Computed values

At the LDA level, Sn substituting for As in Mg3AsSb in Pm (1 in 6) (remark: doubtful) shows a total magnetic moment per cell of 0.228 Bohr magnetons and a largest local magnetic moment (spin contribution) of 0.081 Bohr magnetons.
At the LDA level, a neutral P antisite on the Al site (3-fold site) in trigonal Al2 N1 P1 in P3m1 (36-atom host supercell) (remark: doubtful) shows a total magnetic moment per cell of 0.220 Bohr magnetons and a largest local magnetic moment (spin contribution) of 0.063 Bohr magnetons.
According to PBEsol, a substitutional P impurity at the S site (site 2 of 2) in trigonal S2 Se1 Zn3 in P3m1 (1 out of 8) (remark: doubtful) has a total magnetic moment per cell of 0.200 Bohr magnetons and a largest local magnetic moment (spin contribution) of 0.027 Bohr magnetons.
According to HSE06, a substitutional Br impurity at the Se site in hexagonal ordered AlSe₀.₅S₀.₅ in P6̄m2 (1 out of 8) (remark: doubtful) has a total magnetic moment per cell of 0.500 Bohr magnetons and a largest local magnetic moment (spin contribution) of 0.025 Bohr magnetons.
According to r2SCAN, a neutral vacant Ga site in tetragonal Ga1 Na1 Se2 in I4/mcm (32-atom host supercell) has a total magnetic moment per cell of 2.945 Bohr magnetons and a largest local magnetic moment (spin contribution) of 0.398 Bohr magnetons.
According to PBEsol, a neutral vacant O site (4-fold site) in rhombohedral Bi2 Fe1 La1 O6 in R3 (30-atom host supercell) has a total magnetic moment per cell of 13 Bohr magnetons and a largest local magnetic moment (spin contribution) of 3.467 Bohr magnetons.
At the PBEsol level, a substitutional Al impurity at the Si site (site 2 of 2) in tetragonal Hf1 O8 Si2 Zr1 in I4̄m2 (1 out of 6) (remark: doubtful) shows a total magnetic moment per cell of 0.483 Bohr magnetons and a largest local magnetic moment (spin contribution) of 0.043 Bohr magnetons.
At the SCAN level, a substitutional As impurity at the S site (next to 1 Cd and 3 Mg) in rhombohedral ordered Mg₀.₅Cd₀.₅S in R3m (1 out of 14) shows a total magnetic moment per cell of 1 Bohr magnetons and a largest local magnetic moment (spin contribution) of 0.290 Bohr magnetons.
According to PBE, a substitutional Nb impurity at the Sn site (next to 6 Se) in trigonal ordered SnS₀.₅Se₁.₅ in P3̄m1 (dopant: Nb, 25%) (remark: doubtful) has a total magnetic moment per cell of 0.100 Bohr magnetons and a largest local magnetic moment (spin contribution) of 0.101 Bohr magnetons.
At the LDA level, a neutral Ti antisite on the Mg site in geikielite (MgTiO₃) (40-atom host supercell) shows a total magnetic moment per cell of 2 Bohr magnetons and a largest local magnetic moment (spin contribution) of 0.793 Bohr magnetons.
According to PBEsol, a neutral S antisite on the Mo site in cubic Mo1 Rb4 S4 in P4̄3m (36-atom host supercell) has a total magnetic moment per cell of 3.999 Bohr magnetons and a largest local magnetic moment (spin contribution) of 0.963 Bohr magnetons.
At the PBE level, a substitutional Cl impurity at the O site (site 2 of 4) in orthorhombic Ba2 O9 Sn1 Sr1 Zr2 in Cmmm (1 out of 18) (remark: doubtful) shows a total magnetic moment per cell of 0.332 Bohr magnetons and a largest local magnetic moment (spin contribution) of 0.026 Bohr magnetons.
At the PBE level, a substitutional N impurity at the O site (4-fold site) in double perovskite Sr₂NiMoO₆ in I4/m (dopant: N, 16.7%) shows a total magnetic moment per cell of 1 Bohr magnetons and a largest local magnetic moment (spin contribution) of 0.872 Bohr magnetons.
At the PBE+D3 level, Ge substituting for Ga (site 4 of 4) in Ga2SeS in P3m1 (1 in 16) (remark: doubtful: the moment doesn't fit the electron count, so bands are partly filled on this k-mesh) shows a total magnetic moment per cell of 0.554 Bohr magnetons and a largest local magnetic moment (spin contribution) of 0.119 Bohr magnetons.
At the PBEsol level, a neutral Na vacancy (6-fold site) in Na2Sr2CS in P-6 (36-atom cell) shows a total magnetic moment per cell of 1 Bohr magnetons and a largest local magnetic moment (spin contribution) of 0.145 Bohr magnetons.
At the PBEsol level, a neutral Hf vacancy in anatase HfO2 in I41/amd (30-atom cell) shows a total magnetic moment per cell of 4 Bohr magnetons and a largest local magnetic moment (spin contribution) of 0.516 Bohr magnetons.